TiN(100) (clean surface), reaction Mo(CO)6 → Mo(CO)5* + CO* at a full inhibitor layer of acetic acid (bound by AcOH → C2H3O2* + ½ H2; 5.6 per nm²), slab cell with a surface area of 1.78 nm² by r2SCAN+rVV10 → reacting Mo-C distance at the transition state 3.26 Å, reacting C-Ti distance at the transition state 4.82 Å